Task: estimate the RPBE ΔSCF on r²SCAN+rVV10 geometries result for a surface Mo atom (bonded to 2 O, H and 10 Mo; 1.1 Å below the adsorbate-free surface's top heavy atom; one of 2 alike) beside the adsorbed product of the step H2 → H* + H* (H2 dissociates at a bond to H) on Mo(110)-(2×1) with 0.5 ML of O in threefold hollow sites (0.89 nm⁻² coverage) (remark: the product may have lower forms).
Answer: Mo 3d5/2 XPS peak position on a Fermi-referenced binding-energy scale calibrated with one measured line 228.25 eV and E<sub>B</sub>(Mo 3d5/2) − E<sub>B</sub>(substrate Mo 3d5/2) 0.35 eV